orthorhombic Zr$_{2}$V$_{3}$IrGa$_{2}$ (space group Imm2, #44) by mBEEF (remark: doubtful: it includes the strain energy of another functional's geometry) => energy of mixing from Zr5IrGa2 and V5IrGa2 in the I4/mmm structure 94.53 meV/atom